[r2SCAN] PrSc3(BO3)4 (C2/c), (11-1) surface, ending in 3 O over ScO: surface energy σ = 0.92 J/m^2
[r2SCAN] BaAl2Ge2 (I4/mmm), (001) surface, ending in half a plane of Ba over Ge: surface energy σ = 0.53 J/m^2